First-principles data

[GFN1-xTB (tight binding)] ZrTi6N7 (space group C2/m), +1.6% biaxial strain in the (001) plane, other dimensions held: strain energy Es = 9.158 meV/atom, mean in-plane normal stress in the tension-positive convention = 7.990 GPa
[DFT-PBE] Na3OI (space group Pm-3m): CBM effective mass = 0.27 m_e
[DFT-PBE] FeCo2MnNi4 (space group P-4m2): density of electronic states g(E) within roughly 0.2 eV on either side of the Fermi level = 0.889 states/eV per atom, spin polarization around the Fermi energy = -21.60 %, max. atomic spin moment ms = 3.266 μB
[DFT-r2SCAN] CrF3 (space group R-3c): max. atomic spin moment ms = 2.863 μB [experimental value: ordered moment 3 μB (for Cr, 4.2 K)]
[PBE+SOC] molybdenum nitride (MoN) (space group P-62m, #189), lattice fixed to that of TaN: density of electronic states g(E) within roughly 0.2 eV on either side of the Fermi level = 1.009 states/eV per atom
[DFT-PBEsol] 4H-ZnS, initialized in the P63mc phase: E_f = -0.91 eV atom⁻¹ [experimental value: ZnS (phase not stated): formation enthalpy -206 kJ/mol, or -1.068 eV/atom (298 K)]
[DFT-PBEsol] yttrium scandium aluminum nitride (YSc2Al2N5) (space group R-3m, #166): E_f = -1.63 eV atom⁻¹
[rev-vdW-DF2] barium zirconium titanium oxide (Ba2ZrTiO6) (space group Fm-3m, #225), -1.5% strain applied along the [110] axis: CBM effective mass = 0.57 m_e
[DFT-PBE] nickel silicide (NiSi2) (space group Fm-3m, #225), shear strain of +1.8% between the [001] and [110] directions: density of electronic states g(E) within roughly 0.2 eV on either side of the Fermi level = 0.305 states/eV per atom, mean magnitude of the group velocity on the Fermi surface = 6.704 10⁵ m/s, strain energy Es = 0.812 meV/atom, tangential stress = 1.186 GPa
[DFT-r2SCAN] Pb3S2Se (space group P-3m1, #164), -0.75% strain applied along the [11-20] axis: calculated minimum direct band gap = 0.529 eV
[r2SCAN+rVV10] Pb7Bi4Se13 (space group C2/m), -0.5% uniaxial strain along [100]: hole effective mass (harmonic mean over directions) = 0.632 m_e
[PBE+U] europium iron boride (Eu2FeB4) (space group Ibam, #72): cell volume per atom = 18.0 A^3/atom